compound; space group; functional; remark; mixing enthalpy with respect to I4/m Nb4N5 and I4/m Nb4C5 [meV per atom]
Nb4C3N2; C2/m; PET-OMat-S (machine-learned potential); doubtful: the cell and its end members may not have kept one structure; -2.412